Calculated properties

formula & system & functional & remark & result \\
\hline
NH3 over fluorinated c-In2O3(111) (bixbyite, 10.1 F per nm²) & molecular adsorption, coverage 0.56 nm⁻² & HSE06-D3//r²SCAN+rVV10 & not checked against measurements; one of several forms of this termination; a bond of the surface opens & adsorption energy (negative if bound) -1.77 eV \\
AlMe2(OiPr) adsorbed on Si(100)-(2×1), with one OH and one H on each dimer, and every OH on the same side of the row & coverage 0.85 per nm², intact & HSE06-D3//r²SCAN+rVV10 & not checked against measurements; counts from the monomer, though the vapour can be largely dimers & adsorption energy (negative if bound) -1.74 eV \\
PF3 adsorbed on Ru(0001) precovered with 7.5 O per nm² & 1.59 nm² cell & optB88-vdW//rev-vdW-DF2 & the same calculation in rev-vdW-DF2 missed its lab check on clean surfaces & adsorption energy (negative if bound) -1.62 eV \\
RuO4 on pristine rutile-type SnO2(110) & molecular adsorption, coverage 0.78 nm⁻² & rev-vdW-DF2//r²SCAN+rVV10 & not checked against measurements; depends on the slab's thickness & adsorption energy (negative if bound) -0.97 eV \\
C2H4 on C-precovered Ir(111) (3.9 C/nm²) & slab cell with a surface area of 1.03 nm² & RPBE//rev-vdW-DF2 & the same calculation in rev-vdW-DF2 missed its lab check on clean surfaces; the search may have missed a lower arrangement of the layer & adsorption energy (negative if bound) -0.30 eV; change in adsorption energy from the clean surface (positive if weaker) 0.31 eV \\
acetic acid adsorbed on TiN(111), with a full layer of O in the places of the next N & molecular adsorption, coverage 1.08 nm⁻² & vdW-DF2 & not checked against measurements; an idealized termination; at best metastable, as a reacted form is lower in r2SCAN+rVV10; a bond of the surface opens & adsorption energy (negative if bound) -1.24 eV \\
Si2H6/CoSi2(111) adsorption system, bare substrate with Si-Co-Si trilayer termination & molecular adsorption, coverage 0.91 nm⁻² & vdW-DF2 & not checked against measurements; at best metastable, as a reacted form is lower in r2SCAN+rVV10 & adsorption energy (negative if bound) -0.30 eV \\
Pt(MeCp)Me3 adsorbed on a free monolayer of MoS2, with one top S in 16 missing & molecular adsorption, coverage 0.72 nm⁻² & r²SCAN+rVV10 & not checked against measurements; a bond of the surface opens & adsorption energy (negative if bound) -0.64 eV \\
SiCl4 adsorbate on monoclinic HfO2(001) bearing 7.6 bridging F per nm² from fluorination & molecular adsorption, coverage 0.95 nm⁻² & RPA@PBEsol//r²SCAN+rVV10 & not checked against measurements; one of several forms of this termination; the surface is metastable, as it has a lower form; at best metastable, as a reacted form is lower in r2SCAN+rVV10 & adsorption energy (negative if bound) -0.41 eV \\
F(ads) on MoSi2(112) (tetragonal, Si termination, Si precoverage 7.3 nm⁻²) & slab cell with a surface area of 1.24 nm² & r²SCAN+rVV10//rev-vdW-DF2 & the same calculation in rev-vdW-DF2 missed its lab check on clean surfaces; the surface itself rearranges; the layer rearranges into a lower form than its reference; the search may have missed a lower arrangement of the layer & adsorption energy (negative if bound) -5.43 eV; change in adsorption energy from the clean surface (positive if weaker) 0.12 eV \\
CH3OH/Pt(111) adsorption system & - & rev-vdW-DF2 & this method missed its lab check & adsorption energy (negative if bound) -0.57 eV; formation energy (against CH4(g), H2O(g) and H2(g)) 0.60 eV \\
CH3NC(CH3)NCH2/Co(0001) adsorption system & - & rev-vdW-DF2 & this method missed its lab check & adsorption energy (negative if bound) -2.52 eV; formation energy (against CH4(g), NH3(g) and H2(g)) 3.62 eV \\
tmeda adsorbed on Ni(111) & tmeda: tetramethylethylenediamine & optB88-vdW//rev-vdW-DF2 & the same calculation in rev-vdW-DF2 missed its lab check & adsorption energy (negative if bound) -1.74 eV; formation energy (against CH4(g), NH3(g) and H2(g)) 3.97 eV \\
Ti(OiPr)4 adsorbed on bare W(110) & molecular adsorption, coverage 0.67 nm⁻² & rev-vdW-DF2 & the same calculation in r2SCAN+rVV10 missed its lab check & adsorption energy (negative if bound) -3.37 eV \\
MeOH adsorbed on dried amorphous SiO2, with strained, exposed Si and 1.4 free OH per nm² & molecular adsorption, coverage 0.69 nm⁻² & ωB97M-V//r²SCAN+rVV10 & the same calculation in r2SCAN+rVV10 missed its lab check; one small patch, and a learned potential made the glass; the surface is metastable, as it has a lower form & adsorption energy (negative if bound) -1.30 eV \\
TiCl4/h-BN (freestanding monolayer) & molecular adsorption, coverage 0.74 nm⁻² & RPA@PBEsol//r²SCAN+rVV10 & not checked against measurements & adsorption energy (negative if bound) -0.33 eV \\